LuIr2 (space group Fd-3m) | PBEsol+SOC | superconducting transition temperature for μ* = 0.10: 2.1 K | superconducting transition temperature for μ* = 0.16: 0.78 K
monoclinic Rh2SrAs2 (space group P2_1/c, monoclinic) | PBEsol | superconducting transition temperature for μ* = 0.10: 0.00 K | superconducting transition temperature for μ* = 0.16: 0.00 K
orthorhombic WTi3 (space group Cmcm, orthorhombic) | PBEsol+SOC | superconducting transition temperature for μ* = 0.10: 20 K | superconducting transition temperature for μ* = 0.16: 15 K
Y3IrPt2Sn3 (space group P-62m) | r²SCAN | superconducting transition temperature for μ* = 0.10: 0.00 K | superconducting transition temperature for μ* = 0.16: 0.00 K
hexagonal niobium arsenide (NbAs) (space group P-6m2, hexagonal) | r²SCAN | superconducting transition temperature for μ* = 0.10: 0.00 K | superconducting transition temperature for μ* = 0.16: 0.00 K
Ti5S4 (space group I4/m) | r²SCAN | superconducting transition temperature for μ* = 0.10: 12 K | superconducting transition temperature for μ* = 0.16: 6.8 K
tetragonal SnNb2Ta (space group P4_2/mmc, tetragonal) | r²SCAN | superconducting transition temperature for μ* = 0.10: 16 K | superconducting transition temperature for μ* = 0.16: 12 K
orthorhombic Zn5Mg7La (space group Imm2, orthorhombic) | r²SCAN | superconducting transition temperature for μ* = 0.10: 0.00 K | superconducting transition temperature for μ* = 0.16: 0.00 K